DFT results

r2SCAN+rVV10//rev-vdW-DF2 gives fluorine-assisted abstraction NH3* + F* → NH2* + HF* on Mo(110) precovered with 7.1 F per nm² (lateral cell area: 1.12 nm²) (remark: the same calculation in rev-vdW-DF2 missed its lab check on clean surfaces' barriers; the layer rearranges into a higher form than its reference, and a lower one may exist; an adsorbed state may be short-lived) a reverse reaction barrier with respect to separately adsorbed products of 0.16 eV.

r2SCAN+rVV10//rev-vdW-DF2 gives the reaction H2O* → OH* + H* on Ru(0001) precovered with 11.8 O per nm² (1.02 nm² cell) (remark: the same calculation in rev-vdW-DF2 missed its lab check on clean surfaces' barriers) a reverse reaction barrier with respect to separately adsorbed products of 0.62 eV, a transition-state level on the energy profile, with the gas-phase reactant as zero of 0.31 eV and a ΔEa,app (covered − clean), with gas-phase reference states of 0.18 eV.